First-principles data

beta-gallium(III) oxide [C2/m], point defect Ca(Ga), most stable geometry for each charge state
functional: HSE06
remark: not checked against measurements
relaxation volume of the defect with charge 0: 13.4 Å3